DFT results

α-gallium(III) nitride, hydrogen–vacancy complex (H<sub>i</sub>–V<sub>N</sub>), charge +1, spin 1/2, about Cs symmetry, nucleus: Ga with 1 H at 1.79 Å and 3 N at 1.90 to 1.93 Å, 3.43 Å from the atom with the most spin; r2SCAN on HSE06 geometries (remark: this charge is never the stable one); ⁶⁹Ga nuclear quadrupole coupling eQV_zz/h 53.4 MHz; local spin population from Voronoi analysis 0.009 electrons